{"formula": "chalcopyrite BeSiAs2", "sg": "I-42d, No. 122", "case": "temperature: 300, grain: 20, mass of: Be, mass: 112.4", "xc": "Boltzmann equation in r2SCAN+rVV10, with Be's mass set to 112.4", "average lattice thermal conductivity at 300 K (BTE, r2SCAN) with the atomic mass of one element changed [W/mK]": 26.58, "largest eigenvalue of κ_lat (r2SCAN, phonon BTE, T = 300 K, one element's mass altered) [W/mK]": 26.72, "smallest principal component of the lattice thermal conductivity tensor at 300 K from the Boltzmann transport equation with r²SCAN and a modified mass for one element [W/mK]": 26.51, "κL,max/κL,min at 300 K (r²SCAN, BTE, mass of one element modified)": 1.01, "r2SCAN BTE isotope-pure κph at T = 300 K, averaged over directions, with one element assigned a different mass [W/mK]": 26.69, "mean relative phonon linewidth at 300 K (BTE, r2SCAN, one element's mass changed) [%]": 0.38}
{"formula": "K2PtO2", "sg": "Immm, No. 71", "case": "temperature: 300, mass of: Pt, mass: 106.4", "xc": "Boltzmann equation in r2SCAN+rVV10, with Pt's mass set to 106.4", "average lattice thermal conductivity at 300 K (BTE, r2SCAN) with the atomic mass of one element changed [W/mK]": 14.11, "largest eigenvalue of κ_lat (r2SCAN, phonon BTE, T = 300 K, one element's mass altered) [W/mK]": 31.74, "smallest principal component of the lattice thermal conductivity tensor at 300 K from the Boltzmann transport equation with r²SCAN and a modified mass for one element [W/mK]": 4.46, "κL,max/κL,min at 300 K (r²SCAN, BTE, mass of one element modified)": 7.11, "r2SCAN BTE isotope-pure κph at T = 300 K, averaged over directions, with one element assigned a different mass [W/mK]": 14.25, "mean relative phonon linewidth at 300 K (BTE, r2SCAN, one element's mass changed) [%]": 1.53}
{"formula": "InAl2N3", "sg": "Cmc21", "case": "temperature: 300, mass of: In, mass: 27.0", "xc": "Boltzmann equation in r2SCAN, with In's mass set to 27", "average lattice thermal conductivity at 300 K (BTE, r2SCAN) with the atomic mass of one element changed [W/mK]": 125.86, "largest eigenvalue of κ_lat (r2SCAN, phonon BTE, T = 300 K, one element's mass altered) [W/mK]": 130.11, "smallest principal component of the lattice thermal conductivity tensor at 300 K from the Boltzmann transport equation with r²SCAN and a modified mass for one element [W/mK]": 117.47, "κL,max/κL,min at 300 K (r²SCAN, BTE, mass of one element modified)": 1.11, "r2SCAN BTE isotope-pure κph at T = 300 K, averaged over directions, with one element assigned a different mass [W/mK]": 126.07, "mean relative phonon linewidth at 300 K (BTE, r2SCAN, one element's mass changed) [%]": 0.20}
{"formula": "Y6IrO12", "sg": "R-3, No. 148", "case": "temperature: 300, mass of: Y, mass: 227.0", "xc": "Boltzmann equation in r2SCAN, with Y's mass set to 227", "remark": "without scattering by spins", "average lattice thermal conductivity at 300 K (BTE, r2SCAN) with the atomic mass of one element changed [W/mK]": 4.51, "largest eigenvalue of κ_lat (r2SCAN, phonon BTE, T = 300 K, one element's mass altered) [W/mK]": 5.12, "smallest principal component of the lattice thermal conductivity tensor at 300 K from the Boltzmann transport equation with r²SCAN and a modified mass for one element [W/mK]": 4.21, "κL,max/κL,min at 300 K (r²SCAN, BTE, mass of one element modified)": 1.22, "r2SCAN BTE isotope-pure κph at T = 300 K, averaged over directions, with one element assigned a different mass [W/mK]": 4.51, "lattice thermal conductivity along the a axis at 300 K from the Boltzmann transport equation in r2SCAN with the atomic mass of one element changed [W/mK]": 4.21}
{"formula": "Ca6ZrO8", "sg": "Fm-3m, No. 225", "case": "temperature: 300, grain: 20, mass of: O, mass: 79.0", "xc": "Boltzmann equation in r2SCAN, with O's mass set to 79", "average lattice thermal conductivity at 300 K (BTE, r2SCAN) with the atomic mass of one element changed [W/mK]": 5.04, "largest eigenvalue of κ_lat (r2SCAN, phonon BTE, T = 300 K, one element's mass altered) [W/mK]": 5.04, "smallest principal component of the lattice thermal conductivity tensor at 300 K from the Boltzmann transport equation with r²SCAN and a modified mass for one element [W/mK]": 5.04, "κL,max/κL,min at 300 K (r²SCAN, BTE, mass of one element modified)": 1.00, "r2SCAN BTE isotope-pure κph at T = 300 K, averaged over directions, with one element assigned a different mass [W/mK]": 5.07, "mean relative phonon linewidth at 300 K (BTE, r2SCAN, one element's mass changed) [%]": 1.61}
{"formula": "SrAu2O4", "sg": "I41/a", "case": "temperature: 300, mass of: Sr, mass: 300.0", "xc": "Boltzmann equation in r2SCAN, with Sr's mass set to 300", "average lattice thermal conductivity at 300 K (BTE, r2SCAN) with the atomic mass of one element changed [W/mK]": 10.18, "largest eigenvalue of κ_lat (r2SCAN, phonon BTE, T = 300 K, one element's mass altered) [W/mK]": 11.57, "smallest principal component of the lattice thermal conductivity tensor at 300 K from the Boltzmann transport equation with r²SCAN and a modified mass for one element [W/mK]": 9.48, "κL,max/κL,min at 300 K (r²SCAN, BTE, mass of one element modified)": 1.22, "r2SCAN BTE isotope-pure κph at T = 300 K, averaged over directions, with one element assigned a different mass [W/mK]": 10.24, "mean relative phonon linewidth at 300 K (BTE, r2SCAN, one element's mass changed) [%]": 0.82}
{"formula": "AgCuZnSiTe4", "sg": "I-4, No. 82", "case": "temperature: 300, mass of: Ag, mass: 197.0", "xc": "Boltzmann equation in r2SCAN+rVV10, with Ag's mass set to 197", "average lattice thermal conductivity at 300 K (BTE, r2SCAN) with the atomic mass of one element changed [W/mK]": 2.05, "largest eigenvalue of κ_lat (r2SCAN, phonon BTE, T = 300 K, one element's mass altered) [W/mK]": 2.22, "smallest principal component of the lattice thermal conductivity tensor at 300 K from the Boltzmann transport equation with r²SCAN and a modified mass for one element [W/mK]": 1.71, "κL,max/κL,min at 300 K (r²SCAN, BTE, mass of one element modified)": 1.30, "r2SCAN BTE isotope-pure κph at T = 300 K, averaged over directions, with one element assigned a different mass [W/mK]": 2.08, "mean relative phonon linewidth at 300 K (BTE, r2SCAN, one element's mass changed) [%]": 2.08}
{"formula": "La2O2Te", "sg": "I4/mmm, No. 139", "case": "temperature: 300, mass of: O, mass: 36.0", "xc": "Boltzmann equation in r2SCAN, with O's mass set to 36", "average lattice thermal conductivity at 300 K (BTE, r2SCAN) with the atomic mass of one element changed [W/mK]": 7.35, "largest eigenvalue of κ_lat (r2SCAN, phonon BTE, T = 300 K, one element's mass altered) [W/mK]": 9.26, "smallest principal component of the lattice thermal conductivity tensor at 300 K from the Boltzmann transport equation with r²SCAN and a modified mass for one element [W/mK]": 3.53, "κL,max/κL,min at 300 K (r²SCAN, BTE, mass of one element modified)": 2.62, "r2SCAN BTE isotope-pure κph at T = 300 K, averaged over directions, with one element assigned a different mass [W/mK]": 7.46, "mean relative phonon linewidth at 300 K (BTE, r2SCAN, one element's mass changed) [%]": 1.17}
{"formula": "Mg3WN4", "sg": "Pmn2_1, No. 31", "case": "temperature: 300, grain: 20, mass of: W, mass: 24.3", "xc": "Boltzmann equation in r2SCAN, with W's mass set to 24.3", "average lattice thermal conductivity at 300 K (BTE, r2SCAN) with the atomic mass of one element changed [W/mK]": 43.93, "largest eigenvalue of κ_lat (r2SCAN, phonon BTE, T = 300 K, one element's mass altered) [W/mK]": 47.27, "smallest principal component of the lattice thermal conductivity tensor at 300 K from the Boltzmann transport equation with r²SCAN and a modified mass for one element [W/mK]": 40.09, "κL,max/κL,min at 300 K (r²SCAN, BTE, mass of one element modified)": 1.18, "r2SCAN BTE isotope-pure κph at T = 300 K, averaged over directions, with one element assigned a different mass [W/mK]": 46.46, "mean relative phonon linewidth at 300 K (BTE, r2SCAN, one element's mass changed) [%]": 0.63}
{"formula": "MgGeP2", "sg": "I-42d, No. 122", "case": "temperature: 300, grain: 20, mass of: Ge, mass: 118.7", "xc": "Boltzmann equation in r2SCAN, with Ge's mass set to 118.7", "average lattice thermal conductivity at 300 K (BTE, r2SCAN) with the atomic mass of one element changed [W/mK]": 19.94, "largest eigenvalue of κ_lat (r2SCAN, phonon BTE, T = 300 K, one element's mass altered) [W/mK]": 22.16, "smallest principal component of the lattice thermal conductivity tensor at 300 K from the Boltzmann transport equation with r²SCAN and a modified mass for one element [W/mK]": 18.83, "κL,max/κL,min at 300 K (r²SCAN, BTE, mass of one element modified)": 1.18, "r2SCAN BTE isotope-pure κph at T = 300 K, averaged over directions, with one element assigned a different mass [W/mK]": 21.69, "mean relative phonon linewidth at 300 K (BTE, r2SCAN, one element's mass changed) [%]": 0.70}
{"formula": "ZnIn2GeN4", "sg": "I-42m", "case": "temperature: 300, mass of: N, mass: 70.0", "xc": "Boltzmann equation in r2SCAN, with N's mass set to 70", "average lattice thermal conductivity at 300 K (BTE, r2SCAN) with the atomic mass of one element changed [W/mK]": 27.57, "largest eigenvalue of κ_lat (r2SCAN, phonon BTE, T = 300 K, one element's mass altered) [W/mK]": 27.70, "smallest principal component of the lattice thermal conductivity tensor at 300 K from the Boltzmann transport equation with r²SCAN and a modified mass for one element [W/mK]": 27.31, "κL,max/κL,min at 300 K (r²SCAN, BTE, mass of one element modified)": 1.01, "r2SCAN BTE isotope-pure κph at T = 300 K, averaged over directions, with one element assigned a different mass [W/mK]": 28.09, "mean relative phonon linewidth at 300 K (BTE, r2SCAN, one element's mass changed) [%]": 0.41}
{"formula": "chalcopyrite MgSiAs2", "sg": "I-42d", "case": "temperature: 300, mass of: Mg, mass: 65.4", "xc": "Boltzmann equation in r2SCAN, with Mg's mass set to 65.4", "average lattice thermal conductivity at 300 K (BTE, r2SCAN) with the atomic mass of one element changed [W/mK]": 13.20, "largest eigenvalue of κ_lat (r2SCAN, phonon BTE, T = 300 K, one element's mass altered) [W/mK]": 13.60, "smallest principal component of the lattice thermal conductivity tensor at 300 K from the Boltzmann transport equation with r²SCAN and a modified mass for one element [W/mK]": 12.40, "κL,max/κL,min at 300 K (r²SCAN, BTE, mass of one element modified)": 1.10, "r2SCAN BTE isotope-pure κph at T = 300 K, averaged over directions, with one element assigned a different mass [W/mK]": 13.58, "mean relative phonon linewidth at 300 K (BTE, r2SCAN, one element's mass changed) [%]": 0.64}